transition-state theory on HSE06-D3(BJ)//r2SCAN+rVV10 run on Si(001)-2×1 with H termination, reaction Ga(CH3)3(g) + H* → Ga(CH3)2* + CH4(g) (exchange with a surface group; the two bonds swap partners) at a surface Si atom, calculated in a cell of 2.36 square nanometers (remark: not checked against measurements) finished: log10 of the rate constant (s⁻¹) for reaction from the adsorbed state at 800 °C = 6.9, log10 of the rate constant (s⁻¹) for reaction from the adsorbed state at 1000 °C = 7.7
transition-state theory on r2SCAN+rVV10 run on α-cristobalite SiO2(101) with 4.9 single silanols per nm², reaction Hf-O-H* + LaCp3 → Hf-O-La(C5H5)2* + CpH (next cycle's ligand exchange; following O-H* + HfCl4 → O-HfCl3* + HCl and then O-HfCl3* + H2O → O-HfCl2(OH)* + HCl and then O-HfCl2(OH)* + H2O → O-HfCl(OH)2* + HCl and then O-HfCl(OH)2* + H2O → O-Hf(OH)3* + HCl; the grafted Hf is bonded to one O and one OH of the surface), 1.63 nm² cell (remark: this method missed its lab check on barriers; the products lie above the transition state) finished: log10 of the rate constant in s⁻¹ from the adsorbed state at 100 °C = 4.6, log10 of the rate constant in s⁻¹ from the adsorbed state at 200 °C = 6.2, log10 of the rate constant in s⁻¹ from the adsorbed state at 300 °C = 7.3, log10 of the rate constant in s⁻¹ from the adsorbed state at 400 °C = 8.1
transition-state theory on HSE06-D3(BJ)//r2SCAN+rVV10 with a ωB97M-V cluster correction run on Si(110) surface with all other surface sites capped by H, reaction CH3* + H* → CH4(g) (recombinative desorption) at two top atoms that surface each other across a trough (Ge-CH3 and Ge-H), cell cross-section 1.25 nm² parallel to the surface (remark: r2SCAN+rVV10 missed its lab check on barriers; a state with two lone dangling bonds may have a lower, spin-polarized form) finished: log10(k/s⁻¹) from the start of the reaction path at 400 °C = -7.1, log10(k/s⁻¹) from the start of the reaction path at 600 °C = -2.5, log10(k/s⁻¹) from the start of the reaction path at 800 °C = 0.4, log10(k/s⁻¹) from the start of the reaction path at 1000 °C = 2.4